Calculated properties

We ran DFT (r2SCAN) on Ti2NiRu [P4/mmm] and found that its plasma energy is 3.49 eV, its rms electron group velocity at E_F is 3.49 ×10⁵ m/s, its electrical resistivity times electron MFP is 15.3 ×10⁻¹⁶ Ω m², its minimum plasma frequency is 3.35 eV, its maximum plasma energy ħω_p is 3.76 eV and its ρλ product along the best axis is 14.0 ×10⁻¹⁶ Ω m².